amorphous Ga2O3 (a-Ga2O3), Ga atom (bonded to 4 O at 1.80 to 1.83 Å), pristine, quenched model 7 / r2SCAN with semicore states (remark: such values missed their lab check; a learned potential made the glass) / quadrupole coupling C_Q of ⁷¹Ga: 14.8 MHz
unsupported 6-cation-layer HfO2 (100) slab cleaved from the antipolar Pbca phase, top and bottom surfaces each with 2 NH3 added per 26 Å², Miller indices of the 10.0 × 5.2 × 5.0 Å cell / HSE06 on r2SCAN+rVV10 geometries (remark: not checked against measurements; the lowest empty level may be a vacuum state; sensitive to the arrangement of H; the k-mesh can miss a band edge) / electron affinity (mean of both faces): 0.57 eV
amorphous Ga-Zn oxide (Ga:Zn = 2:1), Ga atom (with a share of the trapped electrons; neighbours O at 1.89, 1.90 and 1.99 Å; nearest metal Zn at 2.43 Å; 3.12 Å from the defect) at interstitial H (charge -1; as a hydroxyl; nearest metals Ga at 2.4 Å, Zn at 2.7 Å, Ga at 2.8 Å, Ga at 3.0 Å and Ga at 3.0 Å) / r²SCAN (remark: a learned potential made the glass; metals trap two of the electrons) / gain of s electrons in the atom's sphere (relative to the same atom without the defect): 0.11
TaAs (space group No. 109), substrate-free layer, 0.59 nm thick, parallel to the (001) plane, 4-atomic-layer asymmetric slab, ordered N adsorption on the Ta-terminated top side at 8.4 × 10¹⁴ atoms/cm², 300 K, conduction along the low-conductance in-plane <100> axis / r²SCAN (remark: not checked against measurements; for the clean film: magnetic here, unlike the bulk, perhaps spuriously) / ratio to the clean film's ballistic conductance (along the same crystal direction): 1.00
Ga-Zn-O in the amorphous phase (Ga:Zn at. ratio 5:1), Ga atom (with a share of the trapped electrons; neighbours O at 1.90, 1.90 and 2.05 Å; nearest metal Ga at 2.55 Å; 1.69 Å from the defect) at an O vacancy (charge 0; the missing O was bonded to 3 Ga; nearest metals Ga at 1.5 Å, Ga at 1.7 Å, Ga at 2.9 Å, Ga at 3.0 Å and Zn at 3.5 Å) / r2SCAN ΔSCF (remark: not checked against measurements; a learned potential made the glass) / core-level Ga 2p binding-energy shift (relative to its element's mean in the defect-free film): -0.52 eV
a 4-atom Nb cluster on α-cristobalite SiO2(101) with 2.4 OSiMe3 and 2.4 OH per nm² / r2SCAN+rVV10 (remark: this method missed its lab check; reactions weren't searched for, so a lower one may exist) / energy of a form that breaks surface bonds, relative to the lowest intact form: -2.96 eV
monoclinic ZrO2 (space group P21/c), Rh on Zr's site, charge 0, spin 1/2, about C1 symmetry, nucleus: Zr with 7 O at 2.07 to 2.27 Å, 3.61 Å from the atom with the most spin / HSE (remark: not checked against measurements) / quadrupole coupling eQVzz/h of ⁹¹Zr: -20.5 MHz / field-gradient asymmetry η: 0.78
hexagonal La2O3 (space group No. 164), Hf dopant on a La site, total magnetization (μB): 1 for q = 0, 0 for q = -1, metastable minimum for q = 0 / DD-r2SCAN (remark: one charge is never the lowest (negative U)) / transition level above valence band (0/-1): 5.39 eV / transition level below conduction band (0/-1): 0.64 eV
a-Al2O3 with F (reconstructed), one impact of a neutral 25 eV H atom, vertical incidence, aimed 0.1 Å from the highest Al, line passing 0.84 Å from an F at z = +1.3 Å and 0.10 Å from an Al at z = 0 (z up from the top), slab 0 K, depth below the host's top atom, negative above / r2SCAN molecular dynamics (remark: one trajectory, not a mean; a learned potential made the glass) / depth of the projectile (at 0.1 fs): -4.03 Å / depth of the projectile (at 1 fs): -3.40 Å / depth of the projectile (at 2 fs): -2.77 Å / depth of the projectile (at 2.9 fs): -2.15 Å / depth of the projectile (at 3.8 fs): -1.53 Å / depth of the projectile (at 4.9 fs): -0.87 Å
substitutional C on an O site with added H near the amorphous HfO2/amorphous InGaZnO4 interface, a-InGaZnO4 side of interface 1, d = 6.7 Å / TASK (remark: one site in one model; a metastable level in HSE06; the same calculation in HSE06 missed its lab check) / transition level above valence band of amorphous InGaZnO4 (0/-1): 1.21 eV
Si0.5Ge0.5(100)-(2×1), with one Cl on each dimer atom, etch step H(g) → H (on the site's own Si), with the surface's Si-Ge parted (the first reaction of H• near the Si-Ge back bond of (*Ge)(*GeCl)(*Si)SiCl), 1.22 nm² cell / HSE06-D3(BJ)//r2SCAN+rVV10 with a ωB97M-V cluster correction (remark: not checked against measurements; one random arrangement of the alloy) / adsorption energy before reaction (negative if bound): 0.03 eV / reaction energy (from the separated reactants to the product): -1.39 eV
free-standing (110) slab of monoclinic (P21/c) Hf0.5Zr0.5O2 with 8 cation layers, Hf and Zr on alternating planes, each surface covered with 1 HF per 38 Å² cell / r2SCAN+rVV10 (remark: not checked against measurements; sensitive to the arrangement of H) / spacing between cation layers 7 and 8 (counted from the face with the higher vacuum level): 1.399 Å
orthorhombic Hf0.5Zr0.5O2 film between (001)-oriented tungsten electrodes, with 6.0 extra oxygen atoms per square nanometer, O atom (bonded to 1 Si at 1.70 Å, 2 Hf at 2.19 to 2.28 Å and 1 Zr at 2.33 Å; bonded to the added Si; 4.4 Å into the orthorhombic Hf0.5Zr0.5O2 from the electrode's outer plane that the polarization points towards) at Si on Zr's site (3.5 Å into the orthorhombic Hf0.5Zr0.5O2 from the electrode's outer plane that the polarization points towards) in a stack / r²SCAN (remark: one small model of the interface; the stack has a lower, rebuilt form; atoms move off their sites) / Bader charge of O (ground state): -1.56 e / gain of electrons on the atom with a core hole (in the bands within about 1 eV of the Fermi level): 0.00
non-crystalline La2Hf2O7, reaction Hf-O + NH3 → Hf-NH2 + H-O of one molecule with one Hf-O bond, at one typical bond / rev-vdW-DF2 on r2SCAN+rVV10 geometries (remark: barely checked against measurements; a learned potential made the glass; probably about 0.2 eV too low, to judge by coupled cluster on molecules; the search is unsure in glasses with a metal; the attacked bond doesn't fully break) / transition-state energy (relative to the free gas and the empty glass): 2.29 eV
reaction Al(N(CH3)2)2* + ZrCpCl3* → Al(N(CH3)2)2Cl* + ZrCpCl2* on Al-terminated D023-ZrAl3(110) / RPBE//rev-vdW-DF2 / activation barrier from the separately adsorbed reactants: 0.54 eV
alpha-quartz GeO2 (space group P3121), N on O's site next to Y on Ge's site, charge 0, spin 1, about C1 symmetry, nucleus: O with 2 Ge at 1.75 Å, 3.17 Å from the atom with the most spin / HSE / isotropic ¹⁷O hyperfine coupling a: -3.14 MHz / axial ¹⁷O hyperfine coupling b (A∥ = a + 2b): -0.90 MHz / quadrupole coupling eQVzz/h of ¹⁷O: -7.47 MHz / field-gradient asymmetry η: 0.65 / net spin on the atom (in its Voronoi cell): 0.010 electrons / net s spin on the atom (in its PAW sphere): 0.001 electrons
CoH(PF3)4 adsorbed on Co/Si-terminated CoSi(100) precovered with 14.1 Si per nm², 1.56 nm² cell / RPBE//rev-vdW-DF2 (remark: the same calculation in rev-vdW-DF2 missed its lab check on clean surfaces) / adsorption energy (negative if bound): 0.28 eV / change in adsorption energy from the clean surface (positive if weaker): -0.30 eV
dangling orbital on arsenic coordinated by two Ga and one Al in the vicinity of the interface that Al2O3 forms with the As-terminated (001) surface of GaAs, 1.0 Å into the GaAs from interface 2, the lower As-terminated (001) face of GaAs against Al2O3, total charge 0, reaction: As-H + H2O → As-OH + H2 / HSE (remark: one path at one site in one model; more than one step, with one saddle converged; not checked against measurements) / forward barrier: 2.65 eV / reverse barrier: 2.82 eV
reaction SiCH3* → CH3* + Si* on Sc/Si-terminated ScSi(010) (axes c < a < b) / rev-vdW-DF2 (remark: not checked against measurements) / reaction energy (each species adsorbed separately): -0.33 eV
4H-SiC (space group No. 186), C monovacancy next to the H interstitial, C_h site, net magnetic moment 0 μB at q = +3 and 1 μB at q = +2, not the lowest-energy form but a metastable one at q = +3 / HISS (remark: one charge is never the lowest (negative U); one vibration describes it poorly; such barriers missed their lab check, and real ones can be far lower) / classical capture barrier from the configuration-coordinate curves (hole capture at charge +2): 0.23 eV / Marcus capture barrier (hole capture at charge +2): 0.06 eV
β-Si3N4 (0001) surface without adsorbates, surface Si atom (bonded to 3 N, and to Cl of the adsorbate; 0.2 Å below the adsorbate-free surface's top heavy atom) beside reacted SiHCl3 (split into Cl2HSi (on N and Si) and Cl (on Si)), 0.67 nm⁻² coverage / r2SCAN+rVV10 (remark: the surface is metastable, as it has a lower form; other products may be lower) / shortest bond length Si-N: 1.73 Å / longest bond length Si-N: 1.77 Å / bond length Si-Cl (to the adsorbate): 2.02 Å
amorphous InGaZnO4 with a surface OH density of 6.9 nm⁻², band of the rock of CH3 bonded to Si (the highest in wavenumber of 3 such; 3 modes per cell) at the reacting site after the step O-H* + SiMe3(NMe2) → O-SiMe3* + HNMe2, cell area 1.2 nm² / rev-vdW-DF2 (remark: such values missed their lab check in r2SCAN+rVV10; one small patch, and a learned potential made the glass; the product may have lower forms) / harmonic wavenumber (intensity-weighted mean): 827 cm-1
BPSG with an atomic ratio B:P:Si = 3:2:14 (modeled as Si28B6P4O75), reaction P-O + HCl → P-Cl + H-O of one molecule with one P-O bond, one representative bond, r = 1.56 Å, attacked atom P (neighbors O ×4), leaving atom O (neighbors P ×1, Si ×1, bond angle 138°) / r2SCAN+rVV10 (remark: the glass is a bond-switching model) / zero-point correction to the energy of the molecule beside the bond before it reacts (relative to the free gas and the empty glass): 0.05 eV / zero-point correction to the reaction energy (from the free gas and the empty glass): 0.14 eV
In-Zn-O in the amorphous phase (In:Zn at. ratio 1:3), O atom (bonded to 4 Zn; 3.57 Å from the defect) at an O vacancy (charge +2; the missing O was bonded to 1 In and 2 Zn; nearest metals Zn at 2.2 Å, In at 2.2 Å, Zn at 2.2 Å, Zn at 2.5 Å and Zn at 2.8 Å) / LAK on r2SCAN geometries (remark: such values missed their lab check; a learned potential made the glass) / quadrupole coupling C_Q of ¹⁷O: 2.22 MHz
bare CoSi2(111), ending in a Si-Co-Si trilayer, N atom (bonded to 2 C and Hf, and to Si of the surface; one of 3 alike) of intact adsorbed HfCp(NMe2)3, coverage 0.91 per nm² / PBEsol ΔSCF on r2SCAN+rVV10 geometries (remark: not checked against measurements; partly dissociated, with a bond stretched by over 18%) / core-level N 1s binding-energy shift (relative to N bonded to 2 C and Hf in gaseous HfCp(NMe2)3, a mean over 3 such atoms, after adding the adsorbate-free surface's work function): 1.23 eV
an As vacancy near the interface of HfO2 on Ga-terminated GaAs(001), 4.7 Å into the GaAs from interface 1, the upper cation-terminated (001) face of GaAs against HfO2, at a site bonded to 4 Ga / HSE (remark: one site in one model) / net spin moment (charge state 0): 1 μB / shortest distance across the vacancy, Ga-Ga (charge state 0): 2.82 Å / largest Hirshfeld spin of one atom, on Ga (charge state 0): 0.35 μB
O vacancy with added NH near the interface of SiO2 on the polar faces of 4H-SiC, 0.9 Å into the amorphous SiO2 from interface 1, the Si face (0001) of 4H-SiC against SiO2 / HISS (remark: one site in one model; shallow levels aren't counted) / stable charge across the gap of 4H-SiC: 0.00 e
a-In–Ga–Zn–O with cation ratio In:Ga:Zn = 2:1:3, O atom (neighbours Zn at 1.88 Å (which has 3 O), In at 2.07 Å (5 O), In at 2.15 Å (5 O), Zn at 2.22 Å (5 O)), quenched structure 3, no defects, broadening of 1 eV, energy axis shifted so the ZnO peak matches experiment / LAK with a full core hole on r2SCAN geometries (remark: not checked against measurements; a learned potential made the glass) / peak cross-section of the O K-edge absorption (1st of 2 peaks): 1.06 Mb / peak cross-section of the O K-edge absorption (2nd of 2 peaks): 0.63 Mb
gaseous Co(NH2)(iPr-amd)⁺, quintet, cation of: amido(N,N'-diisopropylacetamidinato)cobalt / B2GP-PLYP-D3(BJ)//ωB97X-D3(BJ) (remark: the triplet is spin-contaminated, so the true gap may differ much; a ground state's spin is unsure) / electronic energy of the triplet relative to the quintet: 0.05 eV
2H-MoTe2 (space group P63/mmc), interstitial K, in the growth that favours it most, with chemical potentials relative to the elements of -1.86 eV for K / r2SCAN+rVV10 with HSE06 band edges + a hydrogenic model with r2SCAN's band mass (remark: a lower state may be missing; not converged with the cell's size; not checked against measurements) / formation energy with Fermi level at valence band top (charge 0): 3.26 eV
Y impurity at the bcc Mo Σ7 (321)[-111] symmetric tilt GB, 0.93 nm² per solute atom / GGA-PBEsol (remark: only its sign in r2SCAN was checked against measurements) / Rice-Wang change in the work of separation per solute atom (negative if embrittling) (solute at its most stable site on either fracture surface): -1.31 eV
free-standing (-111) slab of monoclinic (P21/c) ZrO2 with 6 cation layers, (2×1) surface supercell, unpassivated, 2 La_Zr + 1 V_O per 89 Å², dopants in the top cation layer / PBEsol on r2SCAN+rVV10 geometries (remark: the same calculation in r2SCAN+rVV10 missed its lab check) / segregation energy from the film's middle (negative if favorable): -1.601 eV per La